K3Sc3PoSe5 (Cm) by r²SCAN → formation energy from the elements -1.75 eV per atom
Cr₃O₅ (Cmcm) by r²SCAN → formation energy from the elements -2.29 eV per atom
(NO₂)₈(PClF₅)(PF₆)₇ (Amm2) by HSE06+D3 → formation energy from the elements -1.86 eV per atom
σ-nickel pyrophosphate (P2₁/c) by r2SCAN+U → formation energy from the elements -2.10 eV per atom
TlAlO₃ (Pnma) by r2SCAN+rVV10 → formation energy from the elements -2.08 eV per atom
Ni₁₆Ag₃Sn₃As₇ (R3m) by r²SCAN → formation energy from the elements -0.10 eV per atom
Na₂CdO₂ (I4/mmm) by r²SCAN → formation energy from the elements -1.27 eV per atom
Tl2WO4 (P-1) by r²SCAN → formation energy from the elements -1.76 eV per atom [lab value: Tl2WO4 (phase not stated): formation enthalpy -1159 kJ/mol (298 K)]
ScVRu2 (P4/mmm) by r²SCAN → formation energy from the elements -0.47 eV per atom
Sc₃SbS₆ (P3̄) by r2SCAN+rVV10 → formation energy from the elements -1.67 eV per atom
P₂Te₃ (P2₁/c) by r2SCAN+rVV10 → formation energy from the elements 0.12 eV per atom
Li₄Ca₂Cu₆As₄S₁₃ (I4̄2m) by HSE06 → formation energy from the elements -0.77 eV per atom